Calculated properties

[r²SCAN-L] rhombohedral TaBiBa2O6, W incorporated on the Ta sublattice, on 1 of 4 sublattice sites: total magnetization of the cell = 1 Bohr magnetons, maximum atom-resolved spin moment = 0.694 Bohr magnetons
[PBEsol] Cr3GeC [Cmcm], Si substituting for Ge, 1 in 6 (remark: doubtful): total magnetization of the cell = 5.239 Bohr magnetons
[r²SCAN+D3(BJ)-ATM] thortveitite (Sc2Si2O7) [C2/m, No. 12], As incorporated on the Si sublattice, on 1 of 8 sublattice sites: total magnetization of the cell = 1 Bohr magnetons, maximum atom-resolved spin moment = 0.180 Bohr magnetons
[PBEsol] K2UO4 (potassium uranium oxide) [I4/mmm, No. 139], neutral missing K atom, periodic cell with 35 atoms (remark: doubtful: the moment doesn't fit the electron count, so bands are partly filled on this k-mesh): total magnetization of the cell = 0.715 Bohr magnetons, maximum atom-resolved spin moment = 0.033 Bohr magnetons
[HSE06] Ruddlesden–Popper Cr3Sr4O10, N incorporated on the O sublattice (site 2 of 4), 5% N substitution (remark: not the ground state): total magnetization of the cell = 11 Bohr magnetons, maximum atom-resolved spin moment = 1.933 Bohr magnetons
[r²SCAN+D3(BJ)] Hf3PtS8 (hafnium platinum sulfide) [C2/m, No. 12], Bi incorporated on the S sublattice (site 3 of 4), on 1 of 24 sublattice sites: total magnetization of the cell = 1 Bohr magnetons, maximum atom-resolved spin moment = 0.295 Bohr magnetons
[r²SCAN+rVV10] cubic V2HfO7 [Pa-3, No. 205], In incorporated on the Hf sublattice, on 1 of 4 sublattice sites: total magnetization of the cell = 1 Bohr magnetons, maximum atom-resolved spin moment = 0.069 Bohr magnetons
[r²SCAN+D3(BJ)] WMoS4 [P-6m2], Bi substituting for S (next to 3 Mo), 1 in 16: total magnetization of the cell = 0.974 Bohr magnetons, maximum atom-resolved spin moment = 0.185 Bohr magnetons
[r2SCAN] SiO2 [P-1, No. 2], Pt incorporated on the Si sublattice (site 1 of 2), on 1 of 12 sublattice sites: total magnetization of the cell = 2 Bohr magnetons
[PBEsol+SOC] UCaO4 (uranium calcium oxide) [R-3m, No. 166], neutral missing U atom, periodic cell with 24 atoms (remark: doubtful: the moment doesn't fit the electron count, so bands are partly filled on this k-mesh): total magnetization of the cell = 5.858 Bohr magnetons, maximum atom-resolved spin moment = 0.878 Bohr magnetons, largest single-atom μ_orb (magnitude) = 0.018 Bohr magnetons
[HSE06] Sc4In2AlN7 [Cm], neutral Sc vacancy (site 1 of 4), 42-atom cell (remark: doubtful): total magnetization of the cell = 3 Bohr magnetons
[r2SCAN] TiCaGeO5 [C2/c, No. 15], Cl incorporated on the O sublattice (next to 1 Ge), on 1 of 20 sublattice sites: total magnetization of the cell = 1 Bohr magnetons, maximum atom-resolved spin moment = 0.413 Bohr magnetons
[PBEsol] Mg2SiO4 [P-3m1, No. 164], Cr incorporated on the Si sublattice, on 1 of 6 sublattice sites: total magnetization of the cell = 2 Bohr magnetons, maximum atom-resolved spin moment = 1.540 Bohr magnetons
[r²SCAN+rVV10] FrRbMnF6 (francium rubidium manganese fluoride) [F-43m, No. 216], neutral missing Fr atom, periodic cell with 36 atoms: total magnetization of the cell = 11 Bohr magnetons, maximum atom-resolved spin moment = 2.412 Bohr magnetons
[TASK] SrBi2Al2O7 [R32], Sn substituting for Bi, 1 in 8: total magnetization of the cell = 0.998 Bohr magnetons, maximum atom-resolved spin moment = 0.347 Bohr magnetons
[r2SCAN] Mg3CdZn2S6 (magnesium cadmium zinc sulfide) [R3m, No. 160], neutral missing Zn atom (site 1 of 2), periodic cell with 48 atoms: total magnetization of the cell = 1.97 Bohr magnetons, maximum atom-resolved spin moment = 0.422 Bohr magnetons
[r²SCAN+D3(BJ)] MoSTe [Pnma], P substituting for S, 1 in 8 (remark: doubtful: the moment doesn't fit the electron count, so bands are partly filled on this k-mesh): total magnetization of the cell = 0.778 Bohr magnetons, maximum atom-resolved spin moment = 0.182 Bohr magnetons
[r2SCAN] tetragonal BaO2 [I4/mmm], Al substituting for O, 1 in 32: total magnetization of the cell = 1 Bohr magnetons, maximum atom-resolved spin moment = 0.046 Bohr magnetons
[PBEsol] Ga2In5P6As [R3m, No. 160], neutral missing In atom (site 1 of 5), periodic cell with 42 atoms (remark: doubtful: the moment doesn't fit the electron count, so bands are partly filled on this k-mesh): total magnetization of the cell = 0.556 Bohr magnetons, maximum atom-resolved spin moment = 0.114 Bohr magnetons
[PBEsol] Ga7AlAs8 (gallium aluminum arsenide) [P3m1, No. 156], Fe incorporated on the Ga sublattice (site 2 of 7), on 1 of 21 sublattice sites (remark: doubtful: the moment doesn't fit the electron count, so bands are partly filled on this k-mesh): total magnetization of the cell = 3.98 Bohr magnetons, maximum atom-resolved spin moment = 2.893 Bohr magnetons
[r²SCAN+rVV10] GeSe2 [Fdd2], Re substituting for Ge (site 1 of 2), 1 in 12: total magnetization of the cell = 1 Bohr magnetons, maximum atom-resolved spin moment = 0.607 Bohr magnetons
[r2SCAN] Er2Ba3O5Cl2 [I4/mmm, No. 139], neutral missing Ba atom (12-fold site), periodic cell with 24 atoms: total magnetization of the cell = 14 Bohr magnetons, maximum atom-resolved spin moment = 3.018 Bohr magnetons
[BLYP] monoclinic ZrO2 [P21/c], Ru substituting for Zr, 6.25% Ru: total magnetization of the cell = 2 Bohr magnetons, maximum atom-resolved spin moment = 1.405 Bohr magnetons
[r2SCAN] Mg3Zn4O7 (magnesium zinc oxide) [C2/m, No. 12], neutral missing Zn atom (site 1 of 2), periodic cell with 42 atoms: total magnetization of the cell = 2 Bohr magnetons, maximum atom-resolved spin moment = 0.197 Bohr magnetons
[r2SCAN] Sr2AgAuO4 (strontium silver gold oxide) [C2/m, No. 12], neutral F interstitial, periodic cell with 24 atoms (remark: doubtful: the moment doesn't fit the electron count, so bands are partly filled on this k-mesh): total magnetization of the cell = 0.634 Bohr magnetons, maximum atom-resolved spin moment = 0.084 Bohr magnetons
[LDA] cubic CrN, Ta incorporated on the Cr sublattice, on 1 of 16 sublattice sites (remark: not the ground state; doubtful): total magnetization of the cell = 22.39 Bohr magnetons
[PBEsol+D3] NaSrLaBr6 (sodium strontium lanthanum bromide) [P3, No. 143], neutral native La interstitial, periodic cell with 27 atoms: total magnetization of the cell = 3 Bohr magnetons, maximum atom-resolved spin moment = 1.173 Bohr magnetons
[PBEsol] SrBaNCl [R3m, No. 160], neutral missing Sr atom, periodic cell with 28 atoms: total magnetization of the cell = 2 Bohr magnetons, maximum atom-resolved spin moment = 0.497 Bohr magnetons
[HSE06] WO3 (tungsten oxide) [Pm-3m, No. 221], Cu incorporated on the W sublattice, 6.25% Cu substitution (remark: doubtful): total magnetization of the cell = 5 Bohr magnetons
[optB86b-vdW] graţianite (Bi2MnS4), neutral missing Bi atom (7-fold site), periodic cell with 28 atoms (remark: not the ground state): total magnetization of the cell = 17 Bohr magnetons, maximum atom-resolved spin moment = 4.197 Bohr magnetons
[PBEsol] Bi2MnGeS6 [R3, No. 146], neutral missing Bi atom (site 1 of 2), periodic cell with 30 atoms (remark: not the ground state; doubtful: the moment doesn't fit the electron count, so bands are partly filled on this k-mesh): total magnetization of the cell = 8.271 Bohr magnetons, maximum atom-resolved spin moment = 2.789 Bohr magnetons
[HSE06] Ba2AuSb [Fm-3m], neutral Au-on-Sb antisite, 32-atom cell (remark: doubtful): total magnetization of the cell = 2 Bohr magnetons